{"compound": "Bi2ScAlO6", "space_group": "R3", "system": "+1.5% biaxial strain in the (0001) plane, other dimensions held", "method": "r2SCAN+D3(BJ)", "min. optical phonon freq. at Γ (imag. as negative) [1/cm]": 71.36, "mean electronic dielectric constant ε∞": 5.459, "directionally averaged long-wavelength refractive index": 2.336, "optical birefringence (extraordinary minus ordinary)": -0.068}
{"compound": "VLiTe2", "space_group": "P63/mmc, hexagonal", "system": "on the lattice of LiNbTe2", "method": "PET-OMat-S (machine-learned potential)", "min. optical phonon freq. at Γ (imag. as negative) [1/cm]": 29.59}
{"compound": "IrMoNbZr", "space_group": "F-43m, cubic", "method": "PBEsol", "min. optical phonon freq. at Γ (imag. as negative) [1/cm]": 166.1, "λe-ph": 0.259, "mean free path of electrons at 300 K [nm]": 17.07}
{"compound": "TlSbF4", "space_group": "C2, monoclinic", "system": "+2% biaxial strain in the (001) plane", "method": "PBEsol", "min. optical phonon freq. at Γ (imag. as negative) [1/cm]": 42.31}